| formula | case | method | remark | result |
|---|---|---|---|---|
| clean W(110) surface | dicarbonyl(methylcyclopentadienyl)(nitrosyl)molybdenum adsorbed on a full inhibitor layer of acetic acid (bound by AcOH → C2H3O2* + ½ H2; 7.4 per nm²), less one molecule per cell,, supercell area 1.48 nm², p_gas = 10 Pa | transition-state theory on r2SCAN+rVV10 | not checked against measurements; with estimated vibrations | log10 θ_mol,eq (fractional, non-reactive) at 250 °C -10.1 |
| bare TiN(100) surface | MoOCl4 adsorbed on a full inhibitor layer of pyridine (bound by pyridine → C5H4N* + ½ H2; 4.5 per nm²), less one molecule per cell,, supercell area 1.78 nm², p_gas = 10 Pa | transition-state theory on optB88-vdW//r2SCAN+rVV10 | not checked against measurements; with estimated vibrations | log10 θ_mol,eq (fractional, non-reactive) at 400 °C 0.0 |
| amorphous SiO₂ surface bearing 4.1 OH groups per nm² | bis(tert-butylimido)bis(dimethylamido)molybdenum adsorbed on a full inhibitor layer of acetic acid (bound by AcOH + OH* → C2H3O2* + H2O; 3.4 per nm²), less one molecule per cell,, supercell area 1.45 nm², p_gas = 10 Pa | transition-state theory on optB88-vdW//r2SCAN+rVV10 | not checked against measurements; one patch of a glass that a learned potential made; the slab has a lower form; with estimated vibrations | log10 θ_mol,eq (fractional, non-reactive) at 250 °C -4.2 |
| amorphous TiO₂ surface bearing 4.1 OH groups per nm² | HfI4 adsorbed, supercell area 1.46 nm², p_gas = 10 Pa | transition-state theory on HSE06-D3(BJ)//r2SCAN+rVV10 | not checked against measurements; one patch of a glass that a learned potential made | log10 θ_mol,eq (fractional, non-reactive) at 250 °C 0.0 |
| bare Mo(110) | HfI4 adsorbed, 1.12 nm² cell, gas at 10 Pa | transition-state theory on rev-vdW-DF2//r2SCAN+rVV10 | this method missed its lab check on desorption | log10 θ_mol,eq (fractional, non-reactive) at 250 °C 0.0 |
| amorphous HfO₂ surface bearing 6.7 OH groups per nm² | HfCl4 adsorbed on a full inhibitor layer of pyrrole (bound by pyrrole + OH* → C4H4N* + H2O; 3.3 per nm²), supercell area 1.19 nm², p_gas = 10 Pa | transition-state theory on rev-vdW-DF2//r2SCAN+rVV10 | not checked against measurements; one patch of a glass that a learned potential made; with estimated vibrations | log10 θ_mol,eq (fractional, non-reactive) at 250 °C -6.5 |
| amorphous Si₃N₄ with surface densities of 4.3 NH₂ and 4.3 NH per nm² | bis(ethylcyclopentadienyl)ruthenium adsorbed on a full inhibitor layer of butanoic acid (bound by nPrCOOH + NH2* → C4H7O2* + NH3; 4.3 per nm²), less one molecule per cell,, supercell area 1.16 nm², p_gas = 10 Pa | transition-state theory on rev-vdW-DF2//r2SCAN+rVV10 | not checked against measurements; one patch of a glass that a learned potential made; the slab has a lower form; with estimated vibrations | log10 θ_mol,eq (fractional, non-reactive) at 250 °C -8.6 |
| clean Pt(111) surface | MoO2Cl2 adsorbed on a full inhibitor layer of 3-hexyne (bound by hexyne → C6H9* + ½ H2; 3.0 per nm²), supercell area 1.67 nm², p_gas = 10 Pa | transition-state theory on rev-vdW-DF2//r2SCAN+rVV10 | not checked against measurements; with estimated vibrations | log10 θ_mol,eq (fractional, non-reactive) at 400 °C -8.6 |
| amorphous Ta₂O₅ surface bearing 4.7 OH groups per nm² | H2 adsorbed on a full inhibitor layer of aniline (bound by aniline + OH* → C6H6N* + H2O; 3.9 per nm²), supercell area 1.27 nm², p_gas = 10 Pa | transition-state theory on r2SCAN+rVV10 | this method missed its lab check on layers' densities and losses; one patch of a glass that a learned potential made; the slab has a lower form | log10 θ_mol,eq (fractional, non-reactive) at 250 °C -9.0 |
| amorphous Al₂O₃ surface bearing 7.2 OH groups per nm² | MoO2Br2 adsorbed on a full inhibitor layer of acetylacetone (enol) (bound by Hacac + OH* → C5H7O2* + H2O; 3.6 per nm²), less one molecule per cell,, supercell area 1.11 nm², p_gas = 10 Pa | transition-state theory on r2SCAN+rVV10 | not checked against measurements; one patch of a glass that a learned potential made; the slab has a lower form; with estimated vibrations | log10 θ_mol,eq (fractional, non-reactive) at 400 °C -5.9 |
| non-crystalline RuO₂ skin on Ru(0001) carrying 3.8 OH groups per nm² (native oxide of ruthenium, modelled) | tetrakis(dimethylamido)hafnium adsorbed on a full inhibitor layer of (dimethylamino)trimethylsilane (bound by SiMe3(NMe2) + H* → SiC3H9* + C2H7N; 2.5 per nm²), less one molecule per cell,, supercell area 1.57 nm², p_gas = 10 Pa | transition-state theory on rev-vdW-DF2//r2SCAN+rVV10 | not checked against measurements; its electronic state is in doubt; one patch of a glass that a learned potential made; with estimated vibrations | log10 θ_mol,eq (fractional, non-reactive) at 250 °C -8.0 |
| amorphous MoO₃ with 4.1 × 10¹⁴ OH/cm² (model of Mo native oxide) | (cyclopentadienyl)tris(dimethylamido)hafnium adsorbed, supercell area 1.46 nm², p_gas = 10 Pa | transition-state theory on r2SCAN+rVV10 | not checked against measurements; an electron probably moves on adsorption; one patch of a glass that a learned potential made | log10 θ_mol,eq (fractional, non-reactive) at 250 °C -3.4 |
| bare Ru(0001) | (cyclopentadienyl)tris(dimethylamido)hafnium adsorbed on a full inhibitor layer of butanethiol (bound by BuSH → C4H9S* + ½ H2; 5.7 per nm²), 1.57 nm² cell, gas at 10 Pa | transition-state theory on optB88-vdW//r2SCAN+rVV10 | not checked against measurements; with estimated vibrations | log10 θ_mol,eq (fractional, non-reactive) at 250 °C -7.4 |
| clean (010) surface of orthorhombic NiSi (Pnma, b < a and b < c) | MoCl5 adsorbed, supercell area 1.13 nm², p_gas = 10 Pa | transition-state theory on rev-vdW-DF2//r2SCAN+rVV10 | not checked against measurements; the slab has a lower form | log10 θ_mol,eq (fractional, non-reactive) at 250 °C 0.0 |
| clean (001) surface of C54-TiSi₂ | tetrakis(dimethylamido)hafnium adsorbed, supercell area 1.57 nm², p_gas = 10 Pa | transition-state theory on rev-vdW-DF2//r2SCAN+rVV10 | not checked against measurements; the slab has a lower form | log10 θ_mol,eq (fractional, non-reactive) at 250 °C 0.0 |
| bare Cu(111) | (cyclopentadienyl)tris(dimethylamido)hafnium adsorbed on a full inhibitor layer of diethyl sulfide (bound by Et2S → C4H9S* + ½ H2; 2.7 per nm²), less one molecule per cell,, 1.48 nm² cell, gas at 10 Pa | transition-state theory on optB88-vdW//r2SCAN+rVV10 | not checked against measurements; with estimated vibrations | log10 θ_mol,eq (fractional, non-reactive) at 250 °C -4.8 |